polar orthorhombic (Pca21) Hf0.5Zr0.5O2 with La on 6.25% of the cation sites and compensating vacancies on 1.56% of the O sites, (111) film at 0% biaxial strain, one quasi-random Hf15Zr15La2O63 cell
functional: r2SCAN+rVV10
effective coordination number of La: 6.5
mean bond length of La: 2.394 Å
effective coordination number of Hf: 6.7
mean bond length of Hf: 2.133 Å
effective coordination number of Zr: 6.5
mean bond length of Zr: 2.141 Å

tetragonal (P42/nmc) Hf0.5Zr0.5O2 with La on 18.8% of the cation sites and compensating vacancies on 4.69% of the O sites, stress-free, one quasi-random Hf13Zr13La6O61 cell
functional: r2SCAN+rVV10
remark: the tetragonal cell is distorted, and is tetragonal only on average; nearer to cubic than to tetragonal
effective coordination number of La: 7.6
mean bond length of La: 2.454 Å
effective coordination number of Hf: 6.6
mean bond length of Hf: 2.132 Å
effective coordination number of Zr: 6.5
mean bond length of Zr: 2.153 Å

monoclinic (P21/c) ZrO2 with La on 12.5% of the cation sites and compensating vacancies on 3.12% of the O sites, with the dopants filling adjacent cation planes in turn, normal to the polar phase's b axis, stress-free, Zr28La4O62 cell
functional: r2SCAN+rVV10
effective coordination number of La: 6.2
mean bond length of La: 2.387 Å
effective coordination number of Zr: 6.5
mean bond length of Zr: 2.139 Å
effective coordination number of O: 3.3
mean bond length of O: 2.153 Å

perovskite SrTiO3 with 1 La for Sr and 1 Al for Ti in 4 formula units, lowest arrangement found, (111) film clamped to the lattice of SrRuO3, space group P1
functional: r2SCAN+rVV10
remark: not checked against measurements; for one orientation of the dopants
effective coordination number of La: 10.9
largest displacement of La from its ideal site: 0.10 Å
mean bond length of Ti: 1.957 Å
shortest bond of Ti: 1.918 Å
effective coordination number of Ti: 6
largest displacement of Ti from its ideal site: 0.04 Å